Compound	Symmetry	System	Functional	Remark	Monte Carlo electron mobility along the field [cm²/Vs]
defect chalcopyrite HgAl2S4	-	bands: hse06, direction: fastest, kelvin: 300, field: 100, length: 50, screening: 0.0225	ensemble Monte Carlo (on r2SCAN's valleys corrected by HSE06, with an input set by hand)	with an input chosen by hand	620
CuPt-type InAlP2	-	bands: hse06, direction: fastest, kelvin: 300, field: 20, length: 50	ensemble Monte Carlo (on r2SCAN's valleys corrected by HSE06)	-	490
As2 Be5 Se4 Si1	P-4m2	bands: hse06, direction: fastest, kelvin: 300, field: 100, length: 50	ensemble Monte Carlo (on r2SCAN's valleys corrected by HSE06)	-	710
6H-GaP	-	bands: hse06, direction: fastest, kelvin: 300, field: 100, length: 50	ensemble Monte Carlo (on r2SCAN's valleys corrected by HSE06)	-	380
Be1 Li2 Se2	Ibam	bands: hse06, direction: fastest, kelvin: 300, field: 100, length: 50	ensemble Monte Carlo (on r2SCAN's valleys corrected by HSE06)	-	46
Bi1 La1 O4	C2/c	bands: hse06, direction: fastest, kelvin: 300, field: 300, length: 50	ensemble Monte Carlo (on r2SCAN's valleys corrected by HSE06)	-	150
Al1 In4 Li1 S5 Se3	R3m	bands: hse06, direction: fastest, kelvin: 300, field: 100, length: 50, height: 0.12	ensemble Monte Carlo (on r2SCAN's valleys corrected by HSE06, with an input set by hand)	with an input chosen by hand	400
Al1 In1 S4 Zn1	Imma	bands: hse06, direction: fastest, kelvin: 300, field: 100, length: 50	ensemble Monte Carlo (on r2SCAN's valleys corrected by HSE06)	-	180
tetragonal SiS2	I-42d	bands: hse06, direction: fastest, kelvin: 300, field: 20, length: 50	ensemble Monte Carlo (on r2SCAN's valleys corrected by HSE06)	-	210
P2 Sn1 Zn1	P-4m2	bands: hse06, direction: fastest, kelvin: 300, field: 20, length: 50	ensemble Monte Carlo (on r2SCAN's valleys corrected by HSE06)	-	1700
Al1 As1 Be1 Te1	P6_3mc	bands: hse06, direction: fastest, kelvin: 300, field: 100, length: 50	ensemble Monte Carlo (on r2SCAN's valleys corrected by HSE06)	-	350
Be1 Li1 P1	R3m	bands: hse06, direction: fastest, kelvin: 300, field: 100, length: 50	ensemble Monte Carlo (on r2SCAN's valleys corrected by HSE06)	-	330
chalcopyrite MgSiAs2	-	bands: hse06, direction: fastest, kelvin: 300, field: 100, length: 50	ensemble Monte Carlo (on r2SCAN's valleys corrected by HSE06)	-	570
Ge1 Li2 Se3	Cc	-	ensemble Monte Carlo (on r2SCAN's valleys corrected by HSE06)	-	140
PtS2	P-3m1	bands: hse06, direction: fastest, kelvin: 300, field: 100, length: 50	ensemble Monte Carlo (on r2SCAN's valleys corrected by HSE06)	with couplings borrowed from higher states	230
Ge3 S8 Si1	P-42m	bands: hse06, direction: fastest, kelvin: 300, field: 100, length: 50, deformation: 0.5	ensemble Monte Carlo (on r2SCAN's valleys corrected by HSE06, with an input set by hand)	with an input chosen by hand	250
MgBeSi2As4	I-4	bands: hse06, direction: fastest, kelvin: 300, field: 100, length: 50, height: 0.01	ensemble Monte Carlo (on r2SCAN's valleys corrected by HSE06, with an input set by hand)	with an input chosen by hand	260
zinc-blende AlP	F-43m	bands: hse06, direction: fastest, kelvin: 300, field: 100, length: 50	ensemble Monte Carlo (on r2SCAN's valleys corrected by HSE06)	-	780
Ga1 Se1	C2/m	bands: hse06, direction: fastest, kelvin: 300, field: 100, length: 50, height: 0.06	ensemble Monte Carlo (on r2SCAN's valleys corrected by HSE06, with an input set by hand)	with an input chosen by hand	250
Al3 In1 P4	Pmn2_1	bands: hse06, direction: fastest, kelvin: 300, field: 100, length: 50	ensemble Monte Carlo (on r2SCAN's valleys corrected by HSE06)	-	440
Be1 Na1 P1	P4/nmm	bands: hse06, direction: fastest, kelvin: 300, field: 100, length: 50	ensemble Monte Carlo (on r2SCAN's valleys corrected by HSE06)	with couplings borrowed from higher states	200
Ge1 Mg1 Se3	Pm	bands: hse06, direction: fastest, kelvin: 300, field: 100, length: 50	ensemble Monte Carlo (on r2SCAN's valleys corrected by HSE06)	with couplings borrowed from higher states	230
LiGa4As3Te2	I-4m2	bands: hse06, direction: fastest, kelvin: 300, field: 100, length: 50, height: 0.18	ensemble Monte Carlo (on r2SCAN's valleys corrected by HSE06, with an input set by hand)	with an input chosen by hand	2800
In1 Na1 P2	P-42_1m	bands: hse06, direction: fastest, kelvin: 300, field: 100, length: 50, deformation: 0.5	ensemble Monte Carlo (on r2SCAN's valleys corrected by HSE06, with an input set by hand)	with an input chosen by hand	230